SnSi3Ge2N8 (Pm, no. 6) by HSEsol+SOC -> volume per atom 11.8 Å3/atom
Zr5RuAl4 (P4/mmm, no. 123) by DFT-r2SCAN -> volume per atom 19.0 Å3/atom
V3Ru (Fm-3m, no. 225) by PBEsol+DMFT -> max. long-lived d moment (PM state) 0.218 Bohr magnetons, largest instantaneous d-shell magnetic moment 1.894 Bohr magnetons, quasiparticle mass enhancement 1.247
Lu2O2S (P6_3/mmc, no. 194) by DFT-PBEsol -> stiffness matrix element C13 81.39 GPa, stiffness matrix element C33 237.2 GPa, stiffness matrix element C44 77.89 GPa, Poisson's ratio (Hill) 0.281, polycrystalline longitudinal elastic wave velocity v_l 5.034 km s⁻¹, isotropic aggregate V_S 2.780 km s⁻¹
RbK4AgO2Te (P4/mmm, no. 123) by DFT-PBEsol -> heat of formation -1.01 eV atom⁻¹
Zr6NiIn2 (P-62m, no. 189) by DFT-HSE06 -> electronic density of states near the Fermi level (within about 0.2 eV) 0.891 states/eV per atom, G_Hill 61.15 GPa, modulus of elasticity (Hill average) 154.9 GPa, stiffness matrix element C11 191.4 GPa, stiffness matrix element C12 80.75 GPa, stiffness matrix element C13 66.23 GPa
RuPt3 (Pm-3m, no. 221) by DFT-PBEsol -> heat of formation 0.06 eV atom⁻¹
YAgTeSe (Cmm2, no. 35) by r²SCAN+D3(BJ)-ATM -> directionally averaged hole effective mass (harmonic mean) 0.472 mₑ, Γ-point frequency of the computational cell's topmost phonon branch 187.6 1/cm